DFT results

MgZn₄SSe₄ (R3m)
functional: DFT-r2SCAN
low-frequency dielectric constant: 8.8

Na₂MgC₂O₆ (R3̄m)
functional: DFT-PBEsol
low-frequency dielectric constant: 9.1

Cu₂B₂SSe₃ (C2)
functional: DFT-r2SCAN
low-frequency dielectric constant: 9.8

KRbAg₂ZrTe₄ (P2)
functional: DFT-PBEsol
remark: doubtful
low-frequency dielectric constant: 10.9

Ba₄As₂HBr (R3̄m)
functional: DFT-PBEsol
remark: doubtful
low-frequency dielectric constant: 19.4

Cs₅H₃F₂ (C2/m), (001) biaxial strain, ε = -2.4%
functional: DFT-PBEsol
low-frequency dielectric constant: 9.4

CsNa₂H₃ (Immm)
functional: DFT-r2SCAN
low-frequency dielectric constant: 8.8

AgPbSeI (R3m)
functional: DFT-PBEsol
low-frequency dielectric constant: 37.3

Cs2KRbCa4Sb4 (I4mm)
functional: DFT-r2SCAN
low-frequency dielectric constant: 11.2

K₂NaAuO (P4/mmm)
functional: DFT-PBEsol
remark: doubtful
low-frequency dielectric constant: 13.1

pyrochlore Cd₂Ta₂O₇
functional: DFT-PBEsol
low-frequency dielectric constant: 164.0

KTaO₃ (Pm3̄m), initialized in Pm-3m symmetry
functional: DFT-PBEsol
remark: doubtful: two programs disagree under PBEsol
low-frequency dielectric constant: 699.3
experiment: static permittivity = 238 (single crystal, 297 K, at 3 GHz)